cubic Cu5Lu / r2SCAN / plasma frequency: 4.12 eV / rms Fermi velocity: 3.98 ×10⁵ m/s / resistivity times mean free path: 13.2 ×10⁻¹⁶ Ω m²
Rb2NiBr2Cl2 (Cmmm) / r2SCAN+U+rVV10 / energy above hull: 147 meV/atom / density: 3.23 g/cm³
BaCaNiGa (R3m) / r2SCAN+rVV10 / resistivity times mean free path along worst axis: 55.4 ×10⁻¹⁶ Ω m²
Ni2Y2SiC (#71) / r2SCAN / states at the Fermi level: 0.76 per eV per atom